{"compound": "indium gallium zinc oxide (InGaZnO₄)", "space_group": "R3m", "method": "PET-OMAD-S (machine-learned potential)", "cell volume per atom [Å³/atom]": 11.7}
{"compound": "CsTlNb₂O₇", "space_group": "P4/mmm", "system": "at p = 8 GPa", "method": "DFT-PBEsol", "cell volume per atom [Å³/atom]": 14.1}